tetragonal TaZr4N4 in I4/m
functional: r2SCAN+rVV10
ρ_calc: 8.64 g cm⁻³
ΔE vs. competing phases: 74 meV per atom
cohesive energy E_c: 7.45 eV atom⁻¹
density of states at the Fermi energy: 0.28 per eV per atom

cubic Al5Er3O12 in Ia-3d
functional: r2SCANh
ρ_calc: 6.52 g cm⁻³
ΔE vs. competing phases: -19 meV per atom
experimental value: density = 6.36 g/cm³ (garnet)

rhombohedral IrMg3O6 in R-3
functional: DFT-r2SCAN
ρ_calc: 5.54 g cm⁻³
cohesive energy E_c: 5.00 eV atom⁻¹

trigonal MoTeSe in P-3m1
functional: rev-vdW-DF2
ρ_calc: 7.32 g cm⁻³
ΔE vs. competing phases: 27 meV per atom

Pb2Y2O7 in Fd-3m
functional: DFT-r2SCAN
ρ_calc: 7.71 g cm⁻³
ΔE vs. competing phases: -35 meV per atom
cohesive energy E_c: 5.39 eV atom⁻¹

monoclinic Ti4N5 in C2/m
functional: DFT-r2SCAN
ρ_calc: 4.67 g cm⁻³
ΔE vs. competing phases: 28 meV per atom
cohesive energy E_c: 6.48 eV atom⁻¹
density of states at the Fermi energy: 0.21 per eV per atom

chalcopyrite SnMgAs2
functional: rev-vdW-DF2
ρ_calc: 4.33 g cm⁻³
ΔE vs. competing phases: 4 meV per atom

triclinic V4SrO10 in P-1
functional: DFT-r2SCAN
ρ_calc: 3.91 g cm⁻³
ΔE vs. competing phases: -5 meV per atom
cohesive energy E_c: 6.02 eV atom⁻¹

monoclinic Zn3Na2F8 in C2/m
functional: DFT-r2SCAN
ρ_calc: 3.91 g cm⁻³
ΔE vs. competing phases: 20 meV per atom
cohesive energy E_c: 3.75 eV atom⁻¹

RbAu4Sb4 in P42/nmc
functional: r2SCAN+rVV10
ρ_calc: 9.73 g cm⁻³
ΔE vs. competing phases: 60 meV per atom
cohesive energy E_c: 3.13 eV atom⁻¹
density of states at the Fermi energy: 0.23 per eV per atom

rhombohedral Rh3Ca2P in R-3m
functional: DFT-r2SCAN
ρ_calc: 6.96 g cm⁻³
ΔE vs. competing phases: 14 meV per atom
cohesive energy E_c: 4.76 eV atom⁻¹
density of states at the Fermi energy: 0.48 per eV per atom

tetragonal Cu4ErGe2 in P4_2/mnm
functional: DFT-r2SCAN
ρ_calc: 9.04 g cm⁻³
ΔE vs. competing phases: 27 meV per atom
density of states at the Fermi energy: 0.38 per eV per atom